{"formula": "amorphous Ga-Zn mixed oxide with a molar Ga-to-Zn ratio of 1:5", "case": "O atom (neighbours Ga at 1.89 Å (which has 4 O), Zn at 1.89 Å (3 O), Zn at 2.01 Å (4 O), Zn at 2.06 Å (4 O)), quenched sample no. 2, free of defects, convolved with a 1 eV broadening function, energies calibrated on the observed peak of ZnO", "xc": "r2SCAN with half a core hole", "remark": "such values missed their lab check; a learned potential made the glass", "O K-edge absorption threshold (taken at a cross-section of 0.25 Mb) [eV]": 532.37, "normalized first moment of the O K-edge XAS spectrum over 528–548 eV [eV]": 539.32, "position of the 1st of 3 absorption peaks at the O K edge [eV]": 535.2, "O K-edge NEXAFS peak energy (2nd peak out of 3) [eV]": 538.0, "photon energy at the 3rd of 3 O K-edge absorption maxima [eV]": 543.0}
{"formula": "HfZrO4", "sg": "Pc", "case": "La dopant on a Zr site neighboring an O vacancy, ordered alloy, lowest-energy configuration for each charge state", "xc": "DFT-r2SCAN", "remark": "the supercell may bias an open shell's anisotropy; not checked against measurements", "lowest principal value of the force dipole tensor at defect charge q = 0 (positive when it dilates the crystal) [eV]": 8.7, "second-largest principal component of the elastic dipole tensor for charge state 0 (positive if the defect expands the lattice) [eV]": 11.3, "largest principal value of the elastic dipole tensor in charge state 0 (positive for lattice expansion) [eV]": 12.6}
{"formula": "thermal ALD of Co on Co(0001) from CoCp(CO)2, then CH3CH(CH3)OH", "case": "doses: 10 Pa for 2 s then 100 Pa for 10 s, with 5 s purges", "xc": "a mean-field microkinetic model on rev-vdW-DF2 (worse than guessing on published processes)", "remark": "this model missed its lab check; may miss an oxide, with no Hubbard U; the model has no sink for the precursor's carbon, so any that stays limits growth; saturation is unsure, as dense layers rebuild the surface; no growth of Co, with solid C favoured; that may be false, as this functional puts deposition too far uphill", "net Co gain per ALD cycle at a substrate temperature of 100 °C [atoms/nm²]": 0.00, "net Co gain per ALD cycle at a substrate temperature of 200 °C [atoms/nm²]": 0.00, "net Co gain per ALD cycle at a substrate temperature of 300 °C [atoms/nm²]": 0.00, "net Co gain per ALD cycle at a substrate temperature of 400 °C [atoms/nm²]": 0.00}
{"formula": "cubic ZnS (F-43m) with In on 1.56% of the Zn sites (4.0×10²⁰ cm⁻³)", "case": "periodic array of neutral dopants, at the undoped r2SCAN lattice, no spin-orbit coupling", "xc": "DFT-r2SCAN", "remark": "not checked against measurements; its carriers are neither clearly free nor bound", "ΔE_V on doping (host-core aligned) [eV]": 0.001, "unfolded spectral weight of the valence band maximum [%]": 99, "In character at the top of the valence band [%]": 0.2, "VB edge exchange splitting (minority spin minus majority spin) [eV]": 0.007}
{"formula": "SiH3N(CH3)2 adsorbed on Si-terminated C54-TiSi2(111) precovered with 4.4 CH3CH(CH3)O per nm²", "case": "1.36 nm² cell", "xc": "optB88-vdW//rev-vdW-DF2", "remark": "the same calculation in rev-vdW-DF2 missed its lab check on clean surfaces; the surface itself rearranges; the layer rearranges into a lower form than its reference; an adsorbed state may be short-lived; it may split as it lands; the search may have missed a lower arrangement of the layer; it binds differently on the clean surface", "weakening of adsorption relative to the clean surface (positive if weaker) [eV]": 0.48}
{"formula": "bare wurtzite ZnO(10-10)", "case": "reaction ZnEt2 → ZnEt* + Et* (dissociative adsorption), 1.34 nm² cell", "xc": "RPBE//r2SCAN+rVV10", "remark": "r2SCAN+rVV10 missed its lab check on barriers; a lower path may exist", "transition-state energy relative to the adsorbed state [eV]": -0.09, "apparent activation energy (TS relative to the separated reactants) [eV]": -0.27, "E_a,overall (largest energy increase from any state to a later one) [eV]": 0.06}
{"formula": "tetragonal Ta4N3", "sg": "I4/mmm", "case": "La dopant on a Ta site, ordered-vacancy NaCl-type structure, most stable of the symmetry-inequivalent sites", "xc": "RPBE on r2SCAN geometries", "remark": "not checked against measurements", "La impurity formation energy, referenced to bulk La and bulk Ta [eV]": 1.33}
{"formula": "Cd-doped layered hexagonal ZnO (25% of cation sites, layers held flat)", "case": "lattice-matched in plane to wurtzite (0001), biaxially strained by +1%, one SQS supercell (Zn36Cd12O48)", "xc": "r2SCAN+rVV10", "remark": "not checked against measurements", "total energy relative to the wurtzite-structure film [meV per formula unit]": 177.7}